HfO2 (amorphous) contacted on both sides by Ti3AlC(001), interstitial O (1.8 Å into the amorphous HfO2 from the electrode's outer plane; nearest its centre are O at 0.0 Å, Al at 1.8 Å and Hf at 2.0 Å) in a stack by PBEsol on r²SCAN geometries (remark: atoms' shifts narrowly missed their lab check; one small model of the interface; the stack's own moments are left out) -> defect-induced Ti 2p BE shift in the initial-state approximation (one atom, 3.6 Å from the defect center) -0.02 eV, defect-induced Hf 4f BE shift in the initial-state approximation (one atom, 3.7 Å from the defect center) 0.15 eV, defect-induced Ti 2p BE shift in the initial-state approximation (one atom, 3.8 Å from the defect center) 0.02 eV